Relaxed structures from a DFT study of these cases:
- an N dangling bond (backed by three Al) with Se in place of the N near the interface of Al2O3 on Al0.25Ga0.75N(0001)
- an N dangling bond (backed by three Al) near the interface of Al2O3 on Al0.25Ga0.75N(0001)

They can include metastable forms and reference structures, such as a clean host or a free molecule. Learned potentials proposed many of the starting structures, and made any amorphous part.

A periodic cell (Al71Ga56H3N74O79Se), relaxed in HSE06:
284
Lattice="11.4785 0 0 -0.4415 11.47 0 -0.3357 -0.4538 23.5157" pbc="T T T"
N 3.417 0.913 0.026
N 5.547 3.259 0.058
N 2.514 4.015 0.135
N 10.961 4.823 0.124
N 7.847 5.473 0.079
N 0.822 10.089 0.075
N 0.337 1.696 0.22
N 8.778 2.45 0.169
N 4.694 6.316 0.22
N 6.944 8.521 0.188
N 1.715 7.082 0.294
N 10.042 7.845 0.324
N 3.899 9.293 0.262
N 9.188 10.905 0.342
Al 5.029 1.6 0.745
Ga 2.137 2.205 0.741
Ga 7.347 3.713 0.697
Ga 10.502 3.055 0.771
Ga 4.292 4.514 0.788
Ga 1.214 5.271 0.823
Ga 9.566 6.007 0.809
Ga 6.544 6.719 0.788
Ga 2.569 10.632 0.774
Ga 11.005 11.335 0.823
Al 8.473 0.773 0.913
Al 3.449 7.563 0.866
Ga 0.348 8.359 0.86
Ga 8.671 9.086 0.902
Al 5.631 9.659 0.871
N 5.15 1.414 2.667
N 2.143 2.182 2.717
N 10.517 2.983 2.725
N 7.392 3.726 2.701
N 4.302 4.503 2.747
N 6.515 6.793 2.748
N 5.654 9.874 2.737
N 2.55 10.675 2.735
N 8.264 0.691 2.764
N 1.233 5.311 2.776
N 9.606 6.018 2.77
N 3.387 7.563 2.753
N 0.387 8.314 2.804
N 8.722 9.092 2.821
N 10.956 11.378 2.769
Al 6.501 0.187 3.29
Al 3.428 0.939 3.35
Ga 5.632 3.209 3.332
Ga 0.359 1.706 3.373
Ga 8.736 2.491 3.371
Ga 2.539 3.985 3.363
Ga 10.944 4.759 3.397
Ga 7.828 5.503 3.367
Ga 4.745 6.292 3.37
Al 1.672 7.051 3.392
Ga 10.065 7.808 3.39
Ga 6.956 8.572 3.414
Ga 3.857 9.369 3.36
Ga 0.809 10.118 3.412
Ga 9.174 10.883 3.406
N 6.519 0.182 5.21
N 3.4 0.902 5.263
N 0.309 1.726 5.328
N 8.78 2.481 5.325
N 5.64 3.219 5.287
N 2.539 3.981 5.313
N 7.808 5.547 5.321
N 4.791 6.319 5.324
N 1.66 7.04 5.289
N 10.032 7.841 5.342
N 3.837 9.391 5.307
N 10.923 4.712 5.355
N 6.987 8.565 5.361
N 0.823 10.13 5.356
N 9.172 10.84 5.354
Ga 8.278 0.681 5.92
Ga 5.177 1.428 5.896
Ga 7.411 3.737 5.926
Ga 4.315 4.51 5.9
Ga 9.6 6.03 5.932
Al 6.528 6.809 5.918
Ga 3.426 7.586 5.925
Ga 0.343 8.331 5.947
Al 8.733 9.087 5.939
Ga 5.632 9.877 5.909
Al 2.549 10.636 5.933
Ga 11.388 -0.078 5.973
Ga 2.094 2.197 5.957
Al 10.502 2.962 5.958
Ga 1.219 5.258 5.963
N 5.161 1.446 7.849
N 4.269 4.498 7.839
N 6.533 6.81 7.804
N 8.752 9.101 7.833
N 2.566 10.61 7.831
N -0.058 -0.048 7.928
N 8.281 0.708 7.881
N 2.058 2.23 7.931
N 10.498 2.908 7.867
N 7.436 3.703 7.876
N 1.25 5.229 7.936
N 9.616 6.015 7.872
N 3.432 7.626 7.876
N 0.347 8.319 7.894
N 5.586 9.882 7.858
Ga 5.626 3.235 8.442
Ga 4.758 6.301 8.419
Ga 6.959 8.623 8.441
Ga 6.5 0.195 8.504
Ga 3.397 0.925 8.513
Al 0.33 1.692 8.55
Al 8.747 2.451 8.462
Al 2.571 3.973 8.486
Ga 10.905 4.721 8.512
Ga 7.839 5.526 8.474
Ga 1.678 7.057 8.514
Ga 10.056 7.796 8.512
Al 3.858 9.383 8.471
Ga 0.809 10.097 8.542
Ga 9.192 10.889 8.503
N 8.775 2.472 10.344
N 4.769 6.28 10.337
N 5.602 3.27 10.377
N 2.652 3.982 10.395
N 7.809 5.537 10.421
N 6.937 8.702 10.374
N 3.855 9.417 10.367
N 9.214 10.886 10.45
N 6.461 0.208 10.466
N 3.367 0.894 10.481
N 0.303 1.683 10.498
N 10.874 4.7 10.481
N 1.694 7.031 10.486
N 10.061 7.762 10.457
N 0.851 10.046 10.506
Ga 7.403 3.717 10.921
Ga 1.234 5.202 10.894
Ga 5.122 1.514 11.031
Al 10.456 2.933 11.044
Al 4.384 4.562 10.988
Ga 6.503 6.869 10.962
Ga 3.496 7.6 10.973
Ga 8.746 9.109 11.004
Al 5.594 9.91 10.992
Ga 8.282 0.691 11.059
Ga 2.084 2.232 11.07
Ga 0.339 8.257 11.15
Al 2.554 10.603 11.112
Ga -0.06 -0.182 11.186
Ga 9.537 6.012 11.175
H 8.323 0.722 12.598
O 1.157 4.988 12.721
O 6.607 7.352 12.723
O 5.332 9.909 12.731
O 4.736 2.018 12.848
O 7.331 3.359 12.752
O 4.739 4.759 12.752
O 3.882 7.48 12.773
O 9.075 8.958 12.824
O 10.402 2.972 12.869
O 2.592 10.787 12.907
O 1.875 2.426 12.991
O 9.004 6.11 13.006
O 0.237 7.871 13.05
O -0.241 10.726 12.989
Al 5.689 3.377 13.631
Al 8.165 7.646 13.56
Al 8.754 2.838 13.748
Al 0.506 3.563 13.669
Al 5.327 8.293 13.695
Al 3.996 6.038 13.795
Al 0.835 6.368 13.787
Al 4.164 10.735 13.838
Al 10.58 9.192 13.948
Al 3.323 2.157 13.986
Al 1.139 11.154 14.189
O 8.691 1.271 14.627
O -0.367 5.344 14.59
O 2.412 6.167 14.645
O 5.547 0.397 14.822
O 4.151 3.526 14.842
Al 9.33 5.697 14.794
O 6.972 8.559 14.753
O 5.11 6.776 14.907
O 4.247 9.304 14.867
O 3.104 0.68 14.993
O 9.021 3.947 15.045
O 9.594 7.595 14.986
O 0.44 0.796 15.067
O 6.691 2.901 15.089
O 0.748 9.647 15.118
O 9.482 10.189 15.117
Al 10.168 0.441 15.264
Al 7.049 1.075 15.447
O 0.842 3.348 15.4
O 7.522 5.844 15.526
Al 8.015 9.533 15.842
Al 6.515 7.233 16.002
Al 7.503 4.132 16.18
Al -0.122 4.735 16.327
Al 4.521 0.747 16.359
Al 2.355 6.343 16.416
O 7.275 10.998 16.411
Al 0.545 1.929 16.556
Al 4.354 3.857 16.583
Al 4.03 9.023 16.556
O 2.513 8.095 16.721
O 10.309 1.28 16.783
O 9.746 5.679 16.807
Al 0.991 9.105 16.765
O 0.737 6.139 16.858
Al 9.645 7.459 16.91
O 6.156 1.315 17.048
O 7.986 8.162 16.977
O 3.824 2.262 17.129
O 5.931 4.411 17.228
O 5.311 7.939 17.211
O 3.265 5.105 17.28
O 10.808 8.767 17.287
O 3.955 10.653 17.301
O -0.209 3.408 17.553
O 8.492 3.698 17.662
Al 7.164 0.259 17.942
O 1.508 1.333 17.992
Al 9.605 2.379 17.954
O 1.564 9.808 18.353
Al 9.08 5.236 18.559
O 8.48 1.099 18.651
Al 3.254 2.238 18.801
O 9.718 7.092 18.848
Al 5.053 7.569 18.927
Al 5.884 4.543 19.047
Al 10.295 9.226 18.951
Al 1.522 -0.08 19.094
O 5.907 10.667 19.104
O 2.097 3.591 19.216
Al 2.922 5.214 19.242
O 3.728 8.71 19.238
O 8.69 10.014 19.166
Al 4.066 10.555 19.213
O -0.633 10.934 19.173
Al 0.27 3.36 19.338
O 4.636 5.911 19.29
O 1.681 6.553 19.346
O 3.385 0.539 19.461
O 10.545 2.061 19.484
O 4.767 3.206 19.535
O 10.646 4.84 19.498
Al 1.936 8.357 19.517
Al 9.837 0.388 19.562
O 7.524 5.094 19.573
Al -0.186 6.571 19.679
Al 7.135 9.545 19.697
O 6.483 7.968 19.792
O 0.113 8.421 19.923
O 1.562 -0.346 21.017
O 3.88 10.497 21.135
O 6.752 2.162 21.217
O 0.545 3.522 21.225
O 3.034 5.042 21.184
O 9.277 0.517 21.293
O 2.024 8.557 21.343
O 3.403 2.208 21.446
Al 5.21 2.901 21.419
O 5.773 4.722 21.432
Al 3.153 0.382 21.541
O 8.967 3.778 21.484
Al 7.587 5.008 21.505
O 10.832 6.297 21.452
O 7.358 9.548 21.452
O 8.036 6.795 21.6
O 4.816 7.568 21.605
O 10.06 9.194 21.629
Al 0.475 9.513 21.632
Al 10.606 4.482 21.716
Al 6.639 7.938 21.74
Al 8.355 2.057 21.782
Al 2.233 3.559 21.762
Al 4.446 5.83 21.866
Al 3.644 8.911 21.906
Al 9.63 7.455 22.007
Al 8.771 10.384 22.035
H -0.003 1.22 22.717
H 1.351 6.654 22.791
Se 6.226 -0.272 23.224

A periodic cell (Al71Ga56H3N74O79Se, charge +2, net moment 2 μB), relaxed in HSE06:
284
Lattice="11.4785 0 0 -0.4415 11.47 0 -0.3357 -0.4538 23.5157" pbc="T T T"
N 3.417 0.915 0.033
N 2.517 4.009 0.129
N 10.95 4.813 0.117
N 7.84 5.47 0.081
N 0.812 10.087 0.07
N 0.341 1.691 0.222
N 8.777 2.446 0.185
N 4.686 6.309 0.221
N 6.936 8.519 0.186
N 1.71 7.078 0.287
N 10.034 7.847 0.313
N 3.898 9.296 0.253
N 9.181 10.908 0.341
N 5.58 3.233 0.507
Ga 2.133 2.199 0.761
Ga 10.513 3.044 0.781
Ga 7.448 3.737 0.796
Ga 1.2 5.271 0.821
Ga 9.569 6.016 0.811
Ga 6.541 6.721 0.802
Ga 2.552 10.619 0.777
Ga 10.998 11.331 0.831
Al 8.468 0.766 0.935
Al 5.007 1.483 0.859
Ga 4.228 4.563 0.853
Al 3.44 7.571 0.866
Ga 0.34 8.356 0.859
Ga 8.667 9.086 0.905
Al 5.627 9.655 0.879
N 5.145 1.379 2.742
N 2.146 2.175 2.728
N 10.519 2.976 2.731
N 5.654 9.868 2.744
N 2.546 10.67 2.735
N 8.262 0.686 2.782
N 7.411 3.725 2.76
N 4.295 4.502 2.787
N 1.231 5.304 2.771
N 9.606 6.016 2.769
N 6.515 6.787 2.754
N 3.387 7.56 2.75
N 0.385 8.308 2.799
N 8.721 9.088 2.821
N 10.954 11.373 2.772
Al 6.511 0.164 3.333
Al 3.412 0.921 3.389
Ga 0.359 1.698 3.386
Ga 8.752 2.475 3.408
Ga 5.635 3.2 3.362
Ga 2.524 3.978 3.388
Ga 10.943 4.755 3.404
Ga 7.836 5.515 3.398
Ga 4.746 6.302 3.392
Al 1.67 7.047 3.392
Ga 10.066 7.806 3.396
Ga 6.958 8.568 3.423
Ga 3.855 9.366 3.369
Ga 0.805 10.11 3.418
Ga 9.176 10.875 3.419
N 6.527 0.173 5.239
N 3.396 0.895 5.288
N 0.31 1.721 5.337
N 5.644 3.213 5.307
N 2.537 3.976 5.326
N 7.811 5.546 5.34
N 4.793 6.319 5.335
N 1.661 7.037 5.287
N 10.033 7.838 5.344
N 3.838 9.389 5.312
N 8.786 2.473 5.351
N 10.925 4.708 5.359
N 6.989 8.561 5.368
N 0.824 10.126 5.359
N 9.175 10.835 5.364
Ga 8.286 0.672 5.941
Ga 5.179 1.42 5.91
Ga 7.416 3.734 5.94
Ga 4.316 4.508 5.908
Ga 9.607 6.03 5.938
Al 6.529 6.809 5.93
Ga 3.424 7.585 5.93
Ga 0.344 8.328 5.949
Al 8.735 9.083 5.946
Ga 5.633 9.868 5.922
Al 2.547 10.627 5.945
Ga 11.39 -0.083 5.98
Ga 2.092 2.192 5.971
Al 10.508 2.96 5.972
Ga 1.219 5.259 5.968
N 4.272 4.497 7.843
N 6.535 6.811 7.812
N 8.755 9.101 7.842
N 2.566 10.605 7.841
N -0.058 -0.05 7.937
N 8.289 0.705 7.903
N 5.167 1.441 7.863
N 2.061 2.227 7.94
N 10.504 2.907 7.881
N 7.443 3.702 7.891
N 1.255 5.23 7.938
N 9.623 6.016 7.874
N 3.435 7.624 7.877
N 0.349 8.318 7.895
N 5.59 9.879 7.87
Ga 5.626 3.235 8.438
Ga 4.759 6.3 8.419
Ga 6.963 8.62 8.446
Ga 6.507 0.189 8.506
Ga 3.399 0.92 8.512
Al 8.754 2.449 8.466
Al 2.575 3.972 8.484
Ga 10.913 4.726 8.509
Ga 7.846 5.532 8.468
Ga 1.683 7.058 8.509
Ga 10.061 7.796 8.511
Al 3.861 9.378 8.472
Ga 0.808 10.095 8.543
Ga 9.198 10.885 8.508
Al 0.336 1.689 8.553
N 4.772 6.28 10.338
N 8.783 2.474 10.368
N 5.605 3.27 10.374
N 2.657 3.981 10.392
N 7.819 5.548 10.416
N 6.943 8.7 10.379
N 3.862 9.415 10.365
N 6.474 0.206 10.486
N 3.374 0.889 10.482
N 0.312 1.682 10.505
N 10.886 4.708 10.477
N 1.7 7.036 10.48
N 10.066 7.764 10.458
N 0.845 10.048 10.511
N 9.221 10.884 10.474
Ga 7.399 3.735 10.882
Ga 1.246 5.209 10.879
Ga 8.29 0.685 11.05
Ga 5.128 1.512 11.012
Al 10.48 2.944 11.025
Al 4.385 4.564 10.98
Ga 6.505 6.869 10.954
Ga 3.499 7.599 10.965
Ga 8.749 9.099 11.004
Al 5.597 9.902 10.99
Ga 2.095 2.233 11.057
Ga 0.345 8.256 11.135
Al 2.556 10.595 11.091
Ga -0.049 -0.177 11.194
Ga 9.548 6.015 11.165
O 7.344 3.405 12.727
O 4.742 4.753 12.748
O 1.192 5.009 12.712
O 6.601 7.342 12.722
O 5.334 9.909 12.73
O 4.774 1.996 12.834
O 3.88 7.484 12.769
O 9.069 8.953 12.828
O 10.436 3.02 12.854
O 2.574 10.749 12.886
O 1.901 2.434 12.989
O 9.016 6.103 13.008
O 0.246 7.881 13.04
O -0.276 10.757 13.026
H 8.581 0.675 13.393
Al 8.154 7.635 13.549
Al 5.706 3.371 13.601
Al 0.556 3.591 13.648
Al 8.792 2.983 13.673
Al 5.324 8.294 13.684
Al 4.007 6.044 13.781
Al 0.866 6.388 13.773
Al 4.141 10.717 13.818
Al 10.581 9.148 13.947
Al 3.356 2.13 13.954
Al 1.17 11.106 14.173
O 8.756 1.162 14.262
O -0.338 5.377 14.589
O 2.429 6.163 14.65
O 6.972 8.574 14.744
O 5.544 0.375 14.797
O 4.226 3.477 14.819
Al 9.37 5.733 14.791
O 3.136 0.629 14.94
O 5.118 6.776 14.901
O 4.236 9.298 14.859
O 6.82 2.84 15.043
O 9.62 7.616 14.984
O 0.526 0.771 15.104
O 9.078 3.951 15.052
O 0.748 9.619 15.117
O 9.483 10.185 15.106
Al 10.288 0.395 15.177
O 0.85 3.362 15.383
Al 6.977 1.071 15.459
O 7.553 5.862 15.481
Al 8.007 9.552 15.829
Al 6.518 7.239 15.982
Al 7.544 4.152 16.141
Al 4.484 0.71 16.321
Al -0.115 4.75 16.318
O 7.306 11.081 16.344
Al 2.357 6.338 16.416
Al 0.52 1.964 16.516
Al 4.344 3.842 16.55
Al 4.021 9.011 16.544
O 10.201 1.404 16.583
O 2.509 8.088 16.734
O 9.749 5.698 16.8
Al 0.988 9.099 16.774
O 0.746 6.133 16.884
Al 9.646 7.48 16.907
O 6.103 1.308 17.042
O 3.761 2.238 17.025
O 7.986 8.185 16.965
O 5.941 4.44 17.099
O 5.319 7.951 17.2
O 3.262 5.078 17.263
O 10.801 8.786 17.298
O 3.931 10.645 17.287
O -0.213 3.408 17.536
O 8.477 3.721 17.65
Al 7.152 0.269 17.921
Al 9.594 2.395 17.912
O 1.474 1.314 17.963
O 1.56 9.814 18.362
O 8.479 1.109 18.605
Al 3.067 2.175 18.621
Al 9.074 5.259 18.552
O 9.709 7.102 18.849
Al 5.896 4.631 18.884
Al 5.051 7.597 18.918
Al 10.273 9.22 18.97
Al 1.497 -0.098 19.116
O 5.894 10.682 19.078
O 2.077 3.571 19.189
Al 2.927 5.201 19.214
O 4.645 5.929 19.237
O 3.723 8.72 19.236
O 8.666 10.033 19.154
Al 4.043 10.565 19.196
O -0.656 10.939 19.181
O 4.777 3.267 19.309
Al 0.244 3.373 19.336
O 3.363 0.578 19.445
O 10.542 2.051 19.434
O 1.685 6.544 19.351
O 10.627 4.839 19.488
O 7.492 5.112 19.545
Al 1.934 8.351 19.519
Al 9.809 0.395 19.562
Al -0.187 6.571 19.68
Al 7.116 9.566 19.704
O 6.477 7.985 19.791
O 0.111 8.419 19.923
O 1.572 -0.323 21.023
Al 5.184 2.929 20.997
O 3.051 5.022 21.141
O 3.88 10.51 21.114
O 0.549 3.521 21.216
O 9.229 0.531 21.283
O 6.664 2.138 21.29
O 2.023 8.57 21.339
O 5.732 4.651 21.449
O 10.811 6.285 21.444
O 3.533 2.255 21.48
O 8.929 3.761 21.467
Al 7.555 5 21.508
O 7.34 9.559 21.457
Al 3.182 0.399 21.553
O 8.012 6.783 21.595
O 4.808 7.55 21.598
O 10.044 9.199 21.61
Al 0.473 9.52 21.635
Al 10.587 4.47 21.717
Al 6.629 7.941 21.741
Al 8.304 2.054 21.808
Al 2.249 3.562 21.761
Al 4.438 5.813 21.873
Al 3.646 8.914 21.896
Al 9.614 7.452 21.998
Al 8.759 10.39 22.037
H 0.007 1.217 22.719
H 1.343 6.654 22.784
Se 6.215 -0.264 23.23

A periodic cell (Al71Ga56H3N74O79Se, charge +3, net moment 1 μB), relaxed in HSE06:
284
Lattice="11.4785 0 0 -0.4415 11.47 0 -0.3357 -0.4538 23.5157" pbc="T T T"
N 3.416 0.916 0.037
N 2.516 4.011 0.131
N 10.947 4.813 0.122
N 7.837 5.47 0.086
N 0.809 10.089 0.075
N 0.338 1.692 0.229
N 8.774 2.446 0.192
N 4.685 6.309 0.225
N 6.935 8.52 0.193
N 1.708 7.079 0.289
N 10.031 7.849 0.319
N 3.896 9.296 0.257
N 9.179 10.909 0.35
N 5.579 3.233 0.518
Ga 2.132 2.2 0.76
Ga 10.509 3.045 0.785
Ga 7.447 3.738 0.801
Ga 1.198 5.272 0.82
Ga 9.566 6.017 0.812
Ga 6.539 6.721 0.804
Ga 2.55 10.62 0.776
Ga 10.996 11.332 0.836
Al 8.465 0.767 0.942
Al 5.007 1.482 0.863
Ga 4.226 4.564 0.853
Al 3.438 7.571 0.866
Ga 0.339 8.356 0.859
Ga 8.665 9.088 0.91
Al 5.625 9.657 0.882
N 5.144 1.38 2.749
N 2.144 2.177 2.729
N 10.515 2.977 2.74
N 2.543 10.671 2.737
N 8.261 0.688 2.794
N 7.412 3.725 2.77
N 4.293 4.504 2.79
N 1.23 5.306 2.772
N 9.604 6.019 2.772
N 6.513 6.788 2.758
N 3.385 7.561 2.752
N 0.383 8.309 2.802
N 8.72 9.092 2.83
N 5.652 9.871 2.751
N 10.951 11.374 2.781
Al 6.51 0.166 3.336
Al 3.408 0.922 3.385
Ga 0.358 1.7 3.382
Ga 8.75 2.476 3.414
Ga 5.631 3.203 3.358
Ga 2.522 3.98 3.384
Ga 10.942 4.759 3.4
Ga 7.835 5.519 3.395
Ga 4.744 6.304 3.389
Al 1.669 7.048 3.39
Ga 10.065 7.808 3.393
Ga 6.956 8.568 3.42
Ga 3.851 9.366 3.364
Ga 0.804 10.11 3.415
Ga 9.174 10.877 3.423
N 6.527 0.176 5.256
N 3.391 0.896 5.288
N 0.31 1.724 5.338
N 5.639 3.218 5.308
N 2.535 3.979 5.327
N 7.811 5.551 5.341
N 4.791 6.322 5.336
N 1.659 7.039 5.288
N 10.033 7.84 5.345
N 3.834 9.39 5.311
N 8.783 2.472 5.372
N 10.924 4.713 5.359
N 6.988 8.562 5.37
N 0.823 10.126 5.36
N 9.171 10.84 5.383
Ga 8.284 0.675 5.945
Ga 5.168 1.429 5.896
Ga 7.408 3.745 5.929
Ga 4.311 4.514 5.903
Ga 9.606 6.033 5.933
Al 6.526 6.81 5.926
Ga 3.421 7.585 5.925
Ga 0.344 8.329 5.945
Al 8.733 9.078 5.938
Ga 5.627 9.86 5.907
Al 2.545 10.628 5.941
Ga -0.081 -0.079 5.969
Ga 2.091 2.198 5.966
Al 10.515 2.967 5.962
Ga 1.219 5.263 5.963
N 4.271 4.502 7.842
N 6.532 6.816 7.812
N 8.754 9.094 7.843
N 2.566 10.607 7.841
N -0.049 -0.047 7.937
N 5.151 1.451 7.856
N 2.058 2.233 7.939
N 10.513 2.918 7.876
N 7.435 3.716 7.887
N 1.256 5.235 7.938
N 9.621 6.018 7.874
N 3.433 7.625 7.877
N 0.348 8.321 7.896
N 5.581 9.869 7.862
N 8.286 0.709 7.972
Al 8.765 2.501 8.42
Ga 5.619 3.244 8.431
Ga 4.756 6.303 8.418
Ga 6.958 8.618 8.443
Ga 6.449 0.175 8.453
Ga 3.385 0.923 8.509
Al 0.34 1.695 8.549
Al 2.575 3.977 8.481
Ga 10.921 4.739 8.504
Ga 7.844 5.545 8.467
Ga 1.683 7.061 8.506
Ga 10.066 7.79 8.511
Al 3.852 9.373 8.469
Ga 0.814 10.092 8.543
Ga 9.234 10.852 8.469
N 4.773 6.283 10.339
N 8.791 2.498 10.357
N 5.604 3.272 10.37
N 2.66 3.984 10.391
N 7.82 5.552 10.419
N 6.941 8.711 10.378
N 3.861 9.42 10.365
N 6.461 0.209 10.483
N 3.37 0.889 10.481
N 0.312 1.686 10.503
N 10.885 4.717 10.474
N 1.699 7.043 10.478
N 10.062 7.772 10.459
N 0.837 10.053 10.514
N 9.217 10.893 10.497
Ga 8.276 0.697 10.562
Ga 7.385 3.752 10.885
Ga 1.25 5.216 10.877
Ga 5.11 1.527 11.013
Al 10.5 2.96 11.026
Al 4.385 4.569 10.983
Ga 6.501 6.873 10.961
Ga 3.498 7.601 10.966
Ga 8.741 9.088 11.013
Al 5.589 9.893 10.999
Ga 2.097 2.241 11.064
Ga 0.345 8.257 11.14
Al 2.552 10.594 11.093
Ga -0.031 -0.162 11.209
Ga 9.55 6.021 11.171
O 7.349 3.334 12.71
O 1.197 5.013 12.705
O 6.608 7.363 12.722
O 5.339 9.935 12.737
O 4.773 1.979 12.835
O 10.434 3.016 12.846
O 4.762 4.745 12.751
O 3.894 7.491 12.765
O 9.061 8.972 12.835
O 2.564 10.737 12.884
O 1.901 2.437 12.992
O 9.013 6.106 13.007
O 0.243 7.878 13.039
O -0.291 10.777 13.038
H 8.664 0.452 13.5
Al 5.711 3.346 13.606
Al 8.157 7.641 13.562
Al 8.797 2.966 13.675
Al 0.552 3.608 13.656
Al 5.329 8.308 13.694
Al 4.024 6.049 13.777
Al 0.874 6.388 13.775
Al 4.126 10.729 13.832
Al 3.353 2.123 13.961
Al 10.583 9.135 13.967
O 8.823 1.117 14.182
Al 1.174 11.093 14.178
O -0.333 5.356 14.571
O 2.444 6.159 14.639
O 5.542 0.378 14.813
O 4.251 3.452 14.822
Al 9.376 5.729 14.791
O 6.975 8.586 14.751
O 3.148 0.606 14.929
O 5.128 6.785 14.899
O 4.237 9.304 14.862
O 6.864 2.809 15.039
O 9.082 3.943 15.043
O 9.628 7.616 14.977
O 0.558 0.758 15.136
O 0.733 9.602 15.112
O 9.474 10.188 15.111
Al 10.329 0.384 15.197
O 0.862 3.361 15.385
Al 6.944 1.07 15.514
O 7.556 5.859 15.473
Al 8.003 9.559 15.85
Al 6.523 7.239 15.987
Al 7.554 4.152 16.144
Al 4.466 0.703 16.341
Al -0.107 4.754 16.318
Al 2.366 6.343 16.406
O 7.308 11.1 16.354
Al 0.535 1.974 16.532
Al 4.025 9.01 16.549
O 10.2 1.425 16.567
Al 4.339 3.837 16.555
O 2.514 8.09 16.726
O 9.753 5.693 16.784
O 0.744 6.16 16.843
Al 0.986 9.086 16.776
Al 9.652 7.475 16.915
O 3.741 2.235 17.023
O 7.989 8.178 16.963
O 6.081 1.305 17.078
O 5.944 4.426 17.091
O 5.323 7.95 17.202
O 3.257 5.075 17.255
O 10.793 8.792 17.297
O 3.928 10.64 17.295
O -0.201 3.415 17.539
O 8.484 3.723 17.648
Al 9.6 2.399 17.915
Al 7.149 0.273 17.95
O 1.475 1.317 17.976
O 1.554 9.809 18.36
O 8.485 1.116 18.607
Al 3.075 2.178 18.636
Al 9.074 5.258 18.557
O 9.708 7.09 18.839
Al 5.895 4.627 18.881
Al 5.051 7.595 18.923
Al 10.275 9.232 18.97
Al 1.499 -0.1 19.121
O 8.664 10.035 19.149
O 5.894 10.676 19.09
O 2.08 3.575 19.195
Al 2.924 5.205 19.218
O 4.643 5.924 19.229
O 3.719 8.716 19.238
Al 4.043 10.559 19.209
O -0.657 10.944 19.182
O 4.775 3.259 19.304
Al 0.249 3.376 19.343
O 1.676 6.543 19.34
O 3.367 0.574 19.448
O 10.546 2.054 19.433
O 10.627 4.838 19.489
O 7.49 5.108 19.542
Al 1.929 8.349 19.522
Al 9.812 0.401 19.571
Al -0.193 6.571 19.687
Al 7.12 9.56 19.713
O 6.478 7.981 19.794
O 0.103 8.417 19.923
O 1.572 -0.325 21.025
Al 5.182 2.926 20.996
O 3.048 5.027 21.142
O 3.878 10.506 21.121
O 0.547 3.523 21.22
O 9.228 0.532 21.288
O 6.662 2.134 21.291
O 2.018 8.566 21.341
O 5.73 4.648 21.447
O 10.805 6.285 21.448
O 3.531 2.256 21.479
O 8.926 3.76 21.471
Al 7.552 4.998 21.509
O 7.343 9.556 21.463
Al 3.182 0.397 21.557
O 8.01 6.78 21.599
O 4.807 7.547 21.601
O 10.043 9.201 21.615
Al 0.47 9.521 21.64
Al 10.583 4.469 21.722
Al 6.627 7.939 21.747
Al 8.301 2.054 21.813
Al 2.248 3.564 21.762
Al 4.437 5.811 21.877
Al 3.642 8.91 21.899
Al 9.61 7.454 22.003
Al 8.758 10.392 22.044
H 0.002 1.218 22.726
H 1.341 6.655 22.786
Se 6.215 -0.263 23.234
